| Crystal | Symmetry | System | Theory | Result |
|---|---|---|---|---|
| rock-salt protactinium nitride | - | neutral C interstitial defect (C_i), 32-atom cell | DFT-PBEsol | density of states within about 0.4 eV of the Fermi level 0.882 states/eV per atom |
| hafnium vanadium sulfide HfVS4 | P-3m1 | Fe substitutional on vanadium (Fe_V), 1 in 4 | DFT (LDA) | density of states within about 0.4 eV of the Fermi level 0.505 states/eV per atom; spin polarisation near the Fermi level 13.67 %; net spin moment of the cell 4.775 μB; largest spin moment on one atom 2.077 μB |